[DFT (r2SCAN)] PdPtTe₃S, Au_{Pt} in a sheet, 1 out of 4 (remark: doubtful): WF = 4.44 eV
[DFT (PBEsol)] CeRh2B2C (space group I4/mmm), (100) surface, 7.6 Å film: WF = 4.23 eV